Simulation summary

- Na4CrSe2Br3 (P6_3/mmc): r²SCAN+rVV10 E_f -1.48 eV atom⁻¹
- TlCoMn3O8 (R-3m): r²SCAN+rVV10 E_f -1.78 eV atom⁻¹
- stannite-type copper cobalt germanium sulfide: DFT-PBE E_f -0.32 eV atom⁻¹
- Hf9C8 (P-3m1): DFT-r2SCAN E_f -1.01 eV atom⁻¹
- FeOsO4 (P312): r²SCAN+U E_f -1.37 eV atom⁻¹
- double perovskite Ca2FeTaO6: r²SCAN+U E_f -3.02 eV atom⁻¹
- HfInB (P-3m1): DFT-r2SCAN E_f -0.58 eV atom⁻¹
- Fe3ScO6 (Pna2_1): DFT-r2SCAN E_f -2.18 eV atom⁻¹
- TlSbO3 (P-3): r²SCAN+rVV10 E_f -1.29 eV atom⁻¹
- Mn2ZnAl2P4 (P3m1): r²SCAN+rVV10 E_f -0.52 eV atom⁻¹
- LaSnSi (Cmcm): DFT-r2SCAN E_f -0.65 eV atom⁻¹
- ErTh3As4 (Pm-3m): DFT-r2SCAN E_f -1.64 eV atom⁻¹
- Hg3CdTe4 (Amm2): r²SCAN+rVV10 E_f -0.19 eV atom⁻¹
- Ta4WSi3 (I4/mcm): DFT-r2SCAN E_f -0.58 eV atom⁻¹
- YZrFe4Si4 (P4/mmm): DFT-r2SCAN E_f -0.56 eV atom⁻¹
- Th2Pt2Sn (P4/mbm): DFT-r2SCAN E_f -1.22 eV atom⁻¹